Computed values

Compound; Case; Method; Remark; Result
freestanding (010)-oriented antipolar Pbca ZrO2 thin film with a thickness of 6 cation layers; indexed using lattice parameters 10.1, 5.3 and 5.1 Å, applied biaxial strain of -3%, nothing adsorbed; r²SCAN+rVV10; not checked against measurements; "mean cation Bader charge in cation layer 1 (counted from the surface, mean of both faces) 2.59 e; mean cation Bader charge in cation layer 2 (counted from the surface, mean of both faces) 2.66 e; mean cation Bader charge in cation layer 3 (counted from the surface, mean of both faces) 2.66 e"
a free-standing (110) film of 8 cation layers cut from monoclinic (P21/c) Hf0.5Zr0.5O2; Hf and Zr in alternate planes, at -1.5% biaxial strain, bare; r²SCAN+rVV10; not checked against measurements; "mean cation Bader charge in cation layer 1 (counted from the face with the higher vacuum level) 2.58 e; mean cation Bader charge in cation layer 2 (counted from the face with the higher vacuum level) 2.64 e; mean cation Bader charge in cation layer 3 (counted from the face with the higher vacuum level) 2.66 e; mean cation Bader charge in cation layer 4 (counted from the face with the higher vacuum level) 2.66 e; mean cation Bader charge in cation layer 5 (counted from the face with the higher vacuum level) 2.66 e; mean cation Bader charge in cation layer 6 (counted from the face with the higher vacuum level) 2.66 e"